formula & system & functional & remark & zirconium-91 principal hyperfine coupling (smallest in magnitude) [MHz] & ⁹¹Zr principal hyperfine coupling constant of intermediate magnitude [MHz] & largest-magnitude principal value of the ⁹¹Zr hyperfine tensor [MHz] \\
\hline
baddeleyite (zirconium(IV) oxide) & Hf$_{\mathrm{Zr}}$–Cl$_{\mathrm{O}}$ center, charge 0, spin 1/2, on the O site with 3 Zr at a mean 2.09 Å, about C1 symmetry, nucleus: Zr with 7 O at 2.06 to 2.30 Å, 3.3 Å from the atom with the most spin & HSE06 hybrid DFT & hardly checked against measurements for such a metal; much of the isotropic part may be the PAW potential's error; the isotropic part is numerically unsure by about 3 MHz; the orbital term is left out, and may be large; the isotropic part lacks core polarization & 3.16 & 4.73 & 5.64 \\